Computed values

Q: What does GGA-PBE give for MgSnN2 [P-6m2] (remark: doubtful)?
A: The density of states within about 0.4 eV of the Fermi level is 0.059 states/eV per atom.

Task: estimate the PBE+D3(BJ) result for the S_{Pt}⁰ defect (next to 3 S, 1 Se and 2 Te) in Pt₃TeS₃Se₂ [Cm, monoclinic] (27-atom supercell, elemental reference states).
Answer: formation energy 1.72 eV

Q: What does r²SCAN give for chalcopyrite CdGeAs₂(110) [I-42d, tetragonal] (t_film = 8.4 Å)?
A: The electron affinity is 4.44 eV.

Task: estimate the DFT-LDA result for AlCoFeV(110) [F-43m, cubic] (t_film = 7.9 Å).
Answer: mean distance to the nearest neighbour 2.317 Å, distance between the film's outermost nuclei 6.393 Å and shortest distance between two atoms 2.227 Å